## hydroxylated monoclinic HfO2(-111), with 2.3 terminal OH and 2.3 bridging OH per nm², F atom (bonded to Xe) of intact adsorbed XeF2, coverage 0.76 per nm²
r2SCAN on r2SCAN+rVV10 geometries results
remark: at best metastable, as a reacted form is lower
Bader charge on F in the ground state: -0.56 e

## α-Al<sub>2</sub>O<sub>3</sub> (0001) (hydroxylated, bridging OH: 15.3 nm⁻²), F atom (bonded to B; accepting 2 H bonds from O; one of 3 alike) of intact adsorbed BF3, at a coverage of 0.73/nm²
r2SCAN on r2SCAN+rVV10 geometries results
Bader charge on F in the ground state: -0.85 e
final-state partial charge on F from Bader analysis, including the charge of the core hole: -0.02 e
Bader electrons gained by the adsorbate upon core-hole creation (overestimates the charge transfer): 0.11
highest minus lowest initial-state F 1s core-level shift (CLS) among like atoms: 0.32 eV

## HfZrO<sub>4</sub> (space group Pc), F dopant on an O site paired with an Al dopant on a Hf site (FO–AlHf), polar orthorhombic phase, Hf and Zr in alternate (001) planes, charge 0, on the O site with 2 Hf at 2.04 to 2.13 Å and 1 Zr at 2.17 Å, atom: F with 1 Al at 1.99 Å, 1 Hf at 2.39 Å, 1 Zr at 2.44 Å and 1 O at 2.54 Å, part of the defect
r2SCAN meta-GGA results
ground-state Bader charge of F: -0.86 e

## pristine ruthenium (0001) substrate, F atom (bonded to N; one of 3 alike) of intact adsorbed NF3, at a coverage of 0.99/nm²
r2SCAN on r2SCAN+rVV10 geometries results
remark: at best metastable, as a reacted form is lower
Bader charge on F in the ground state: -0.30 e
final-state partial charge on F from Bader analysis, including the charge of the core hole: 0.11 e
Bader electrons gained by the adsorbate upon core-hole creation (overestimates the charge transfer): 0.81

## H-terminated Si(100)-(2×1) (one H per dimer atom), F atom (bonded to Si of the surface) of reacted hexafluorobutadiene (split into C4F5 (on Si) and F (on Si)), at a coverage of 0.85/nm²
r2SCAN on r2SCAN+rVV10 geometries results
remark: other products may be lower
Bader charge on F in the ground state: -0.86 e
final-state partial charge on F from Bader analysis, including the charge of the core hole: -0.06 e
Bader electrons gained by the adsorbate upon core-hole creation (overestimates the charge transfer): 0.18

## pristine iridium (111) substrate, F atom (bonded to Ir of the surface; one of 2 alike) of the adsorbed product of the step WF5* → WF4* + F* (earlier: WF6 dissociates at its bond to F), at a coverage of 0.98/nm²
r2SCAN on r2SCAN+rVV10 geometries results
remark: the product may have lower forms
Bader charge on F in the ground state: -0.55 e
final-state partial charge on F from Bader analysis, including the charge of the core hole: 0.01 e
Bader electrons gained by the adsorbate upon core-hole creation (overestimates the charge transfer): 0.51

## TiAl<sub>3</sub> (space group I4/mmm), F bound to the Ti vacancy, F at a site neighboring 3 Al
r2SCAN meta-GGA results
Bader charge on F: -1.04 e
F Bader volume: 11.8 Å3

## bare anatase TiO2(101), F atom (in F5Mo; bonded to Mo; F-Mo 1.81 Å; one of 2 alike) of reacted MoF6 (split into F5Mo (on O and Ti) and F (on Ti)), coverage 0.86 per nm²
r2SCAN on r2SCAN+rVV10 geometries results
remark: other products may be lower
Bader charge on F in the ground state: -0.52 e

## Mo(110) with half a monolayer of O adsorbed at three-fold hollows in a (2×1) pattern, F atom (in F5W; bonded to W; one of 3 alike) of the adsorbed product of the step WF6 → WF5* + F*, at a coverage of 0.89/nm²
r2SCAN on r2SCAN+rVV10 geometries results
remark: the product may have lower forms
Bader charge on F in the ground state: -0.57 e
final-state partial charge on F from Bader analysis, including the charge of the core hole: 0.04 e
Bader electrons gained by the adsorbate upon core-hole creation (overestimates the charge transfer): 0.79
highest minus lowest initial-state F 1s core-level shift (CLS) among like atoms: 0.31 eV

## α-cristobalite SiO<sub>2</sub>(101) slab with single (Q3) silanols at a coverage of 4.9 nm⁻², F atom (bonded to W; accepting an H bond from O; one of 4 alike) of intact adsorbed WOF4, at a coverage of 0.61/nm²
r2SCAN on r2SCAN+rVV10 geometries results
Bader charge on F in the ground state: -0.65 e
final-state partial charge on F from Bader analysis, including the charge of the core hole: 0.04 e
Bader electrons gained by the adsorbate upon core-hole creation (overestimates the charge transfer): 0.07
highest minus lowest initial-state F 1s core-level shift (CLS) among like atoms: 0.05 eV

## bare TiN(100), F atom (in C4F6; bonded to C; F-C 1.30 Å; one of 2 alike) of reacted octafluorocyclobutane (split into C4F6 (on Ti) and 2 × F (on Ti)), coverage 0.86 per nm²
r2SCAN on r2SCAN+rVV10 geometries results
remark: other products may be lower
Bader charge on F in the ground state: -0.65 e

## InGaZnO<sub>4</sub> (amorphous, 6.9 surface OH per nm²), F atom (in F4HOW; bonded to W; accepting an H bond from O; one of 4 alike) of the adsorbed product of the step O-WF5* + H2O → O-WF4(OH)* + HF (earlier: WF6 binds at O-H and loses F as HF), at a coverage of 0.86/nm²
r2SCAN on r2SCAN+rVV10 geometries results
remark: one small patch, and a learned potential made the glass; the surface is metastable, as it has a lower form; the product may have lower forms
Bader charge on F in the ground state: -0.63 e
final-state partial charge on F from Bader analysis, including the charge of the core hole: 0.03 e
Bader electrons gained by the adsorbate upon core-hole creation (overestimates the charge transfer): 0.28
highest minus lowest initial-state F 1s core-level shift (CLS) among like atoms: 0.17 eV

## pristine aluminum (111) substrate, F atom (in F5W; bonded to W; one of 3 alike) of reacted WF6 (split into F5W (on Al) and F (on Al)), at a coverage of 0.91/nm²
r2SCAN on r2SCAN+rVV10 geometries results
remark: other products may be lower
Bader charge on F in the ground state: -0.60 e
final-state partial charge on F from Bader analysis, including the charge of the core hole: 0.02 e
Bader electrons gained by the adsorbate upon core-hole creation (overestimates the charge transfer): 0.81
highest minus lowest initial-state F 1s core-level shift (CLS) among like atoms: 0.07 eV

## bare RuAl(110), F atom (in F4W; bonded to W, and to Al of the surface) of reacted WF6 (split into F4W (on Al and Ru) and 2 × F (on Al and Ru)), coverage 1.00 per nm²
r2SCAN on r2SCAN+rVV10 geometries results
remark: other products may be lower
Bader charge on F in the ground state: -0.79 e
final-state partial charge on F from Bader analysis, including the charge of the core hole: -0.08 e
Bader electrons gained by the adsorbate upon core-hole creation (overestimates the charge transfer): 0.61

## m-ZrO<sub>2</sub>, Zr vacancy paired with a F dopant on an O site (VZr–FO), charge -3, on the O site with 3 Zr at 2.05 to 2.16 Å, atom: F with 2 Zr at 2.08 to 2.18 Å and 2 O at 2.52 to 2.69 Å, part of the defect
r2SCAN meta-GGA results
ground-state Bader charge of F: -0.76 e

## CuAl2 (space group I4/mcm), F migration by the interstitial mechanism, at the highest saddle for diffusion along [001], F next to 4 Al
r2SCAN meta-GGA results
Bader charge on F: -1.07 e
F Bader volume: 11.6 Å3

## 4H-SiC, F dopant on a C site paired with a B dopant on a C site (FC–BC), 4H polytype, charge +2, on the C site with 4 Si at 1.89 Å and the C site with 4 Si at 1.88 to 1.90 Å, atom: F with 3 Si at 1.82 to 2.30 Å, part of the defect
r2SCAN meta-GGA results
ground-state Bader charge of F: -0.93 e

## bare cubic TaN(100), distorted, F atom (in F6Mo; bonded to Mo; one of 2 alike) of reacted MoF6 (split into F5Mo (on N and Ta) and F (on Ta)), coverage 0.65 per nm²
r2SCAN on r2SCAN+rVV10 geometries results
remark: the thin slab distorts; the surface is metastable, as it has a lower form; other products may be lower
Bader charge on F in the ground state: -0.60 e
final-state partial charge on F from Bader analysis, including the charge of the core hole: 0.02 e
Bader electrons gained by the adsorbate upon core-hole creation (overestimates the charge transfer): 0.71

## gaseous chlorine trifluoride (ClF3), F atom (bonded to Cl; F-Cl 1.71 Å; one of 2 alike), free gas-phase molecule
r2SCAN on r2SCAN+rVV10 geometries results
Bader charge on F in the ground state: -0.47 e
final-state partial charge on F from Bader analysis, including the charge of the core hole: 0.11 e

## NH<sub>2</sub>/NH-terminated β-Si<sub>3</sub>N<sub>4</sub>(0001) with 6.0 NH<sub>2</sub> nm⁻² and 6.0 NH nm⁻², F atom (bonded to N of the surface) of reacted ClF3 (split into ClF2 (with no bond to the surface) and F (on N)), at a coverage of 0.67/nm²
r2SCAN on r2SCAN+rVV10 geometries results
remark: other products may be lower; less sure, as electrons probably drifted into a level that the hole pulls down
final-state partial charge on F from Bader analysis, including the charge of the core hole: 0.15 e
Bader electrons gained by the adsorbate upon core-hole creation (overestimates the charge transfer): 0.45

## pristine copper (111) substrate, F atom (bonded to 3 Cu of the surface) of reacted ClF (split into F (on Cu) and Cl (on Cu)), at a coverage of 1.14/nm²
r2SCAN on r2SCAN+rVV10 geometries results
remark: other products may be lower
Bader charge on F in the ground state: -0.71 e
final-state partial charge on F from Bader analysis, including the charge of the core hole: -0.07 e
Bader electrons gained by the adsorbate upon core-hole creation (overestimates the charge transfer): 0.38

## bare (001) surface of C54-TiSi<sub>2</sub>, F atom (bonded to Si and Ti of the surface) of reacted WF6 (split into F4W (on Si and Ti), F (on Si and Ti) and F (on Ti)), at a coverage of 0.64/nm²
r2SCAN on r2SCAN+rVV10 geometries results
remark: the thin slab distorts; the surface is metastable, as it has a lower form; other products may be lower
Bader charge on F in the ground state: -0.88 e
final-state partial charge on F from Bader analysis, including the charge of the core hole: -0.13 e
Bader electrons gained by the adsorbate upon core-hole creation (overestimates the charge transfer): 0.28